Computed values

monoclinic V<sub>4</sub>Cr<sub>3</sub>MnO<sub>16</sub> (space group No. 10) by r2SCAN+U => volume per atom 12 Å^3/atom